Calculated properties

When the etch step (*O)3SiF + H2O(g) + H2O(g) → (*O)2SiF(OH) + *OH + H2O(g) (H2O breaking the Si-O back bond, with a second H2O as the proton's relay) on amorphous SiO2 with a surface OH density of 4.1 nm⁻² (at the Si that starts bonded to F at 1.58, O at 1.60, O at 1.61 and O at 1.63 Å, whose 1.61 Å bond breaks, 1.45 nm² cell) is calculated with r2SCAN+rVV10 (remark: one patch of a glass that a learned potential made; one site of one small amorphous model; other bonds change too; the reference surface relaxed to a lower form; the surface is metastable, as it has a lower form), the zero-point energy correction to the barrier relative to the adsorbed reactant is 0.00 eV, the zero-point vibrational energy (ZPVE) contribution to the transition state energy relative to isolated reactants is 0.17 eV and the zero-point correction ΔE_ZPE to the energy of reaction from isolated reactants to isolated products is 0.11 eV.

When the etch step (*Ge)3GeCl + HF(g) → (*Ge)2GeClF + *GeH (HF breaking the Ge-Ge back bond) on Cl-Ge(111) surface with each top Ge atom singly terminated (1.25 nm² cell) is calculated with r2SCAN+rVV10, the zero-point energy correction to the barrier relative to the adsorbed reactant is -0.09 eV, the zero-point vibrational energy (ZPVE) contribution to the transition state energy relative to isolated reactants is -0.06 eV, the ZPE(adsorbed reactant state) − ZPE(separated reactants) is 0.03 eV and the ZPE correction to the reaction energy (separated reactants → product) is 0.01 eV.

When the reaction PH3(g) + H* → PH2* + H2(g) (exchange with a surface group; the two bonds swap partners) at a surface Si atom on Si(001)-(2×1):H at an in-plane strain of +1.5% (2.44 nm² cell) is calculated with r2SCAN+rVV10, the ZPE correction to the activation barrier, relative to the adsorbed state is -0.10 eV, the zero-point vibrational energy (ZPVE) correction to the TS energy, relative to the separated reactants is -0.05 eV, the change in the pre-reaction adsorption energy on including ZPE is 0.05 eV and the difference in zero-point energy between the separated products and the separated reactants (products minus reactants) is -0.10 eV.

We ran r2SCAN+rVV10 on the reaction SiH2Cl* → SiHCl* + H* (decomposition of an adsorbed fragment; the group's H moves to a surface Si atom that is three or more bonds from its site, and its Si atom bonds to a surface Ge atom that is two bonds from its site) at the two atoms of one dimer (Si-SiH2Cl and Si-Cl) on otherwise clean Si(001)-2×1 in which one Ge atom sits in the nearest like top site that has no bond to the site (2.36 nm² cell) (remark: a bare dimer is flat rather than buckled in some state; a structure isn't fully relaxed) and found that its zero-point energy correction to the activation energy is -0.11 eV.

When the ligand transfer F* + BCl3 → Cl* + BFCl2, which hands Cl to a top Hf atom (originally bonded to 5 F and 3 O; already with 2 Cl in place of as many F; already 2.8 Å from its original site) on F-terminated m-HfO2(-111) (18.3 F nm⁻²) (1.31 nm² cell) is calculated with r2SCAN+rVV10 (remark: other bonds change too; the starting surface has a lower form; the surface is metastable, as it has a lower form), the ZPE correction to the activation energy from the adsorbed state is -0.01 eV and the reaction ZPE change, ΔZPE_rxn (separated products minus separated reactants) is 0.02 eV.